{"compound": "Ti2CN", "space_group": "P4/mmm", "system": "(1+1) SL", "method": "GGA-PBEsol", "D_calc [g/cm³]": 5.282, "average distance from each atom to its closest neighbor [Å]": 2.123, "a [Å]": 3.002, "c lattice constant [Å]": 4.247, "mean interatomic distance between carbon and its 6 nearest neighbouring atoms [Å]": 2.123, "mean interatomic distance between nitrogen and its 6 nearest neighbouring atoms [Å]": 2.123}